Calculated properties

Q: What does r2SCAN+rVV10 give for F* on clean TiN(100) (coverage 0.86 per nm²)?
A: The minimum F-Ti distance between adsorbate F and surface Ti is 1.82 Å.

Q: What does optB88-vdW give for MoF6 adsorbed on bare C54-TiSi2(001) (coverage 0.64 per nm², intact) (remark: partly dissociated, with a bond stretched by over 18%; the thin slab distorts; the surface is metastable, as it has a lower form; at best metastable, as a reacted form is lower in r2SCAN+rVV10; a bond of the surface opens)?
A: The minimum F-Ti distance between adsorbate F and surface Ti is 1.95 Å.

Q: What does RPBE give for atomic fluorine adsorbed on the clean (0001) facet of Ti (coverage 0.84 per nm²) (remark: the slab's magnetism is unchecked)?
A: The minimum F-Ti distance between adsorbate F and surface Ti is 2.12 Å.